Simulation summary

PBEsol+D3 gives CsBiSeS (Cm) (remark: doubtful: it includes the strain energy of another functional's geometry) a formation energy referenced to the R3m phases of CsBiSe2 and CsBiS2 of 5.800 meV/atom.